Simulation summary

r2SCAN meta-GGA predicts that MoSi2-type Al2Fe (I4/mmm) has a volume-specific absorption cross-section σ_abs/V of a small sphere in H₂O (400–700 nm) of 6.7 μm²/μm³ and a volume-specific absorption cross-section σ_abs/V of a small sphere in H₂O (700–1350 nm) of 1.5 μm²/μm³.